Calculated properties

1. Hf5Ge3N [P63/mcm]: HSE density of states within about 0.4 eV of the Fermi level 0.297 states/eV per atom
2. LuH$_2$Br [R-3m]: r2SCAN+D4+SOC mean electron effective mass 0.63 electron masses
3. Zr$_3$CoAl$_3$Sn$_2$ [P-62m]: PBEsol+DMFT largest lasting moment of a d shell in the paramagnet 0.412 μB, largest instantaneous moment of a d shell 1.420 μB, mass enhancement of the quasiparticles 1.247
4. Ti$_4$VIr$_3$(100) [I4/mmm], 10.8 Å thick film: GGA-PBEsol density of states within about 0.2 eV of the Fermi level 0.773 states/eV per atom, spin polarisation near the Fermi level -1.53 %, largest spin moment on one atom 2.026 μB
5. MnPdP [P4/nmm], neutral phosphorus vacancy (VP), 24 atoms per supercell, pure elements as reference: GGA-PBEsol formation energy 3.28 eV
6. SnSe2 [R-3m], sheet, 5 layers: r²SCAN electron affinity 5.50 eV [experimental value: SnSe2 (P-3m1): electron affinity = 5.18 eV (n-type)]
7. Nb$_2$NiAl$_3$ [P6$_3$/mmc], neutral aluminum vacancy (VAl), 36 atoms per supercell, pure elements as reference: BEEF-vdW (remark: doubtful: it includes the strain energy of another functional's geometry) formation energy 2.99 eV
8. Nb5Ge [Cmmm], (010) surface, 20.3 Å film: vdW-DF work function 4.22 eV
9. RbYIn$_2$I$_6$ [R3]: r²SCAN calculated band gap 2.71 eV
10. Co$_5$Ni$_4$ [I4/mmm], neutral cobalt vacancy (VCo) (next to 6 Co and 6 Ni), 27-atom supercell, Co-rich conditions: N12 (remark: doubtful: it includes the strain energy of another functional's geometry) formation energy 1.96 eV
11. BaPtZn3 [I4mm], neutral Zn vacancy (5-fold site), 25-atom cell: GGA-PBEsol density of states within about 0.4 eV of the Fermi level 0.473 states/eV per atom
12. Sc$_2$H$_2$ClBr$_3$ [P3m1], neutral hydrogen vacancy (VH) (site 2 of 2), supercell of 32 atoms: r²SCAN net spin moment of the cell 1 μB, largest spin moment on one atom 0.150 μB
13. MgYPdAu(110) [F-43m], 11.9 Å thick film: r²SCAN calculated band gap 0.00 eV
14. Co$_3$Ni$_2$Si$_5$ [P4/mmm]: DFT-LDA (remark: doubtful: it includes the strain energy of another functional's geometry) formation energy -0.50 eV per atom
15. KLi$_2$As [R-3m]: GGA-PBEsol volume 23.2 Å³ per atom
16. CrMoAg$_6$S$_8$ [Amm2]: OFR2 net magnetic moment 0.12 μB per atom